Calculated properties

With r2SCAN+rVV10//rev-vdW-DF2, we obtain for the Ti(HI)NI* fragmentation step giving TiNI* + HI* on a TiN(100) slab with an N/Ti mixed termination (remark: this method puts whole depositions too far uphill) a reaction energy (each species adsorbed separately) of 0.32 eV.